First-principles data

A Zn atom (bonded to 3 O; to 4 O without the defect; 1.78 Å from the defect) at an O vacancy (charge 0; the missing O was bonded to 1 In, 1 Ga and 2 Zn; nearest metals In at 1.5 Å, Zn at 1.8 Å, Ga at 2.0 Å, Zn at 2.5 Å and Ga at 3.6 Å) in amorphous In-Ga-Zn oxide (In:Ga:Zn = 1:3:2) was studied in r2SCAN (remark: not checked against measurements; a learned potential made the glass; with the core hole its sign may differ), where its initial-state Zn 1s binding-energy shift (relative to its element's mean in the defect-free film) equals 0.41 eV and its initial-state Zn 1s binding-energy shift (relative to the same atom without the defect) equals 0.65 eV.